{"compound": "Ge2 In2 O7", "space_group": "Fd-3m", "system": "In-site Rh (Rh_{In}), 1 in 8", "method": "DFT (r2SCAN)", "a [Å]": 9.720, "mean dopant–neighbour distance over the 2 closest atoms [Å]": 2.025, "atomic volume change ΔΩ/Ω0 [%]": -0.544}
{"compound": "Fe3 Ge1 Sn2", "space_group": "P6/mmm", "system": "Ge-site In (In_{Ge}), 1 in 6", "method": "DFT (r2SCAN)", "remark": "not the ground state", "a [Å]": 5.150, "unit-cell parameter c [Å]": 4.559, "mean dopant–neighbour distance over the 6 closest atoms [Å]": 2.651, "atomic volume change ΔΩ/Ω0 [%]": 0.924}
{"compound": "Au3 Ba2 Mg1 Zn4", "space_group": "P-4m2", "system": "Mg-site Mn (Mn_{Mg}), 1 in 4", "method": "DFT (r2SCAN)", "a [Å]": 4.464, "unit-cell parameter c [Å]": 11.51, "mean dopant–neighbour distance over the 4 closest atoms [Å]": 2.666, "atomic volume change ΔΩ/Ω0 [%]": -0.561}
{"compound": "InAl5", "space_group": "P4/mmm", "method": "DFT (r2SCAN)", "a [Å]": 2.939, "unit-cell parameter c [Å]": 12.22}
{"compound": "skutterudite SrRu4Sb12", "system": "Sb-site Ge (Ge_{Sb}), 1 in 24", "method": "DFT (r2SCAN)", "a [Å]": 9.347, "mean dopant–neighbour distance over the 4 closest atoms [Å]": 2.728, "atomic volume change ΔΩ/Ω0 [%]": -0.296}
{"compound": "Ca1 I1 P1 Sr1", "space_group": "R3m", "method": "DFT (r2SCAN)", "a [Å]": 4.418, "unit-cell parameter c [Å]": 22.93}
{"compound": "stannite-type Cu2ZnSiTe4", "system": "Cu-site Fe (Fe_{Cu}), 1 in 8", "method": "DFT (r2SCAN)", "a [Å]": 5.989, "unit-cell parameter c [Å]": 11.92, "mean dopant–neighbour distance over the 4 closest atoms [Å]": 2.582, "atomic volume change ΔΩ/Ω0 [%]": 0.502}
{"compound": "Ga4AlP5", "space_group": "R3m", "method": "DFT (r2SCAN)", "a [Å]": 3.857, "unit-cell parameter c [Å]": 47.22}
{"compound": "Te4 Ti5", "space_group": "I4/m", "system": "Ti-site Co (Co_{Ti}) (12-fold site), 10% Co", "method": "DFT (PBEsol)", "a [Å]": 9.960, "unit-cell parameter c [Å]": 3.709, "atomic volume change ΔΩ/Ω0 [%]": -1.014}
{"compound": "Ba2 H6 Li1 Na1", "space_group": "P4/mmm", "system": "Na-site Ca (Ca_{Na}), 1 in 4", "method": "DFT (r2SCAN)", "a [Å]": 4.167, "unit-cell parameter c [Å]": 8.392, "mean dopant–neighbour distance over the 6 closest atoms [Å]": 2.171, "atomic volume change ΔΩ/Ω0 [%]": 3.991}
{"compound": "Ca2 In8 Sn1", "space_group": "Cmmm", "system": "In-site Ga (Ga_{In}) (site 3 of 3), 1 in 24", "method": "DFT (r2SCAN)", "a [Å]": 6.590, "length of lattice vector b [Å]": 6.612, "unit-cell parameter c [Å]": 13.56, "mean dopant–neighbour distance over the 10 closest atoms [Å]": 3.186, "atomic volume change ΔΩ/Ω0 [%]": -0.883}
{"compound": "Ge1 Ni1 Sr2", "space_group": "R3m", "method": "DFT (r2SCAN)", "a [Å]": 4.222, "unit-cell parameter c [Å]": 24.62}
{"compound": "Hf5Te4", "space_group": "I4/m", "system": "Ca substituting for Hf (13-fold site), 1 in 15", "method": "DFT (r2SCAN)", "a [Å]": 10.79, "unit-cell parameter c [Å]": 3.842, "mean dopant–neighbour distance over the 13 closest atoms [Å]": 3.355, "atomic volume change ΔΩ/Ω0 [%]": 2.731}
{"compound": "EuIrAl4Si2", "space_group": "P4/mmm", "system": "Mn substituting for Ir, 1 in 4", "method": "DFT (PBEsol)", "a [Å]": 4.130, "unit-cell parameter c [Å]": 8.256, "mean dopant–neighbour distance over the 8 closest atoms [Å]": 2.420, "atomic volume change ΔΩ/Ω0 [%]": -0.928}
{"compound": "Cr1 Mn1 Pd6", "space_group": "P4/mmm", "system": "Cr-site Fe (Fe_{Cr}), 1 in 4", "method": "DFT (r2SCAN)", "a [Å]": 3.891, "unit-cell parameter c [Å]": 7.794, "mean dopant–neighbour distance over the 12 closest atoms [Å]": 2.730, "atomic volume change ΔΩ/Ω0 [%]": -0.275}
{"compound": "PtAu15", "space_group": "P-6m2", "system": "Zn substituting for Au (site 2 of 5), 6.67% Zn", "method": "DFT (r2SCAN)", "a [Å]": 5.747, "unit-cell parameter c [Å]": 9.621, "mean dopant–neighbour distance over the 12 closest atoms [Å]": 2.872, "atomic volume change ΔΩ/Ω0 [%]": -1.300}
{"compound": "Au1 In1 La3 Mg2 Pt2", "space_group": "Amm2", "method": "DFT (r2SCAN)", "a [Å]": 4.228, "length of lattice vector b [Å]": 13.32, "unit-cell parameter c [Å]": 7.709, "density [g/cm3]": 8.926, "average nearest-neighbor distance [Å]": 2.945, "closest atom–atom distance [Å]": 2.774}
{"compound": "Pd6 Sb1 Y1", "space_group": "P4/mmm", "method": "DFT (r2SCAN)", "a [Å]": 5.712, "unit-cell parameter c [Å]": 4.095, "density [g/cm3]": 10.55, "average nearest-neighbor distance [Å]": 2.840, "mean Sb–neighbor distance (12 nearest neighbors) [Å]": 2.859}
{"compound": "Ga1 Pt6 Y1", "space_group": "P4/mmm", "method": "DFT (r2SCAN)", "a [Å]": 4.036, "unit-cell parameter c [Å]": 7.897}
{"compound": "Co1 Ir2 W1", "space_group": "Amm2", "system": "Ir-site Cu (Cu_{Ir}) (site 3 of 3), 1 in 16", "method": "DFT (PBEsol)", "a [Å]": 4.264, "length of lattice vector b [Å]": 5.396, "unit-cell parameter c [Å]": 9.272, "mean dopant–neighbour distance over the 12 closest atoms [Å]": 2.652, "atomic volume change ΔΩ/Ω0 [%]": -0.642}
{"compound": "Cu2SiS3", "space_group": "Cmc21", "system": "Ag substituting for Cu, 1 in 12", "method": "hybrid DFT (HSE06)", "a [Å]": 6.467, "length of lattice vector b [Å]": 11.07, "unit-cell parameter c [Å]": 6.084, "mean dopant–neighbour distance over the 4 closest atoms [Å]": 2.506, "atomic volume change ΔΩ/Ω0 [%]": 1.647}
{"compound": "L12 Ni3Ge", "space_group": "Pm-3m", "method": "DFT (PBEsol)", "a [Å]": 3.526, "density [g/cm3]": 9.423, "average nearest-neighbor distance [Å]": 2.493, "mean Ge–neighbor distance (12 nearest neighbors) [Å]": 2.493, "measured": "a = 3.57 Å (ordered Cu3Au type)"}
{"compound": "As2 Cu1 Lu1 Zn1", "space_group": "P3m1", "method": "DFT (r2SCAN)", "a [Å]": 4.053, "unit-cell parameter c [Å]": 6.645}
{"compound": "Nb1 S5 Te3 W3", "space_group": "P3m1", "system": "Te-site Cl (Cl_{Te}) (site 1 of 3), 1 in 12", "method": "r2SCAN+rVV10", "a [Å]": 3.321, "unit-cell parameter c [Å]": 25.97, "mean dopant–neighbour distance over the 3 closest atoms [Å]": 2.467, "atomic volume change ΔΩ/Ω0 [%]": -1.418}
{"compound": "ordered In0.25Al0.75N", "space_group": "Pm", "system": "N-site C (C_{N}) (site 4 of 4), 6.25% C", "method": "DFT (r2SCAN)", "a [Å]": 5.225, "length of lattice vector b [Å]": 3.174, "unit-cell parameter c [Å]": 5.631, "mean dopant–neighbour distance over the 4 closest atoms [Å]": 2.025, "atomic volume change ΔΩ/Ω0 [%]": 0.746}
{"compound": "BaSi2-type BaGe2", "method": "hybrid DFT (HSE06)", "a [Å]": 9.179, "length of lattice vector b [Å]": 6.842, "unit-cell parameter c [Å]": 11.68}
{"compound": "tetragonal AgInS2", "system": "Ag-site vanadium, 10% V", "method": "DFT (r2SCAN)", "a [Å]": 5.908, "unit-cell parameter c [Å]": 11.27, "mean dopant–neighbour distance over the 4 closest atoms [Å]": 2.426, "atomic volume change ΔΩ/Ω0 [%]": -0.146}
{"compound": "S1 Te1 W1", "space_group": "Cm", "method": "r2SCAN+rVV10", "a [Å]": 27.91, "length of lattice vector b [Å]": 3.345, "unit-cell parameter c [Å]": 5.770, "β (conventional cell) [degrees]": 101.3}
{"compound": "AcIrH6", "space_group": "R-3m", "system": "Lu substituting for Ac, 1 in 4", "method": "DFT (PBEsol)", "remark": "doubtful: a label or description may not fit the structure that was computed", "a [Å]": 4.686, "unit-cell parameter c [Å]": 11.84}
{"compound": "Mo1 Re1 S4", "space_group": "Cm", "method": "r2SCAN+D3(BJ)", "a [Å]": 15.37, "length of lattice vector b [Å]": 3.098, "unit-cell parameter c [Å]": 11.34, "density [g/cm3]": 6.364, "average nearest-neighbor distance [Å]": 2.370, "β (conventional cell) [degrees]": 127.5}
{"compound": "ordered SnS0.5Te0.5", "space_group": "Pmc2_1", "system": "Te-site Cl (Cl_{Te}), 1 in 8", "method": "DFT (r2SCAN)", "a [Å]": 4.094, "length of lattice vector b [Å]": 4.914, "unit-cell parameter c [Å]": 11.78, "mean dopant–neighbour distance over the 6 closest atoms [Å]": 3.322, "atomic volume change ΔΩ/Ω0 [%]": -1.249}
{"compound": "TiTa2Mo5", "space_group": "I4/mmm", "method": "DFT (r2SCAN)", "a [Å]": 6.366, "unit-cell parameter c [Å]": 6.371}